First-principles data

PdNbTa (#129), neutral V(Nb), pure-element reservoirs, 24-atom supercell by PBEsol -> formation energy 3.38 eV
nickel monosilicide (#123), (101) face, 10.1 Å thick film by PBEsol -> surface energy 0.83 J/m2
LiGeBiTe3 (#156), neutral Te(Bi), calculated in a cell of 24 atoms by r2SCAN -> computed widest gap near the Fermi level 0.425 eV, computed gap between filled and empty levels 0.000 eV
Cd2OS (#36), (110) face, 7.0 Å thick film by PBEsol (remark: doubtful: the cells may differ in a second way, such as a distortion that only some of them made, so their differences needn't come from the stated change) -> surface energy 0.40 J/m2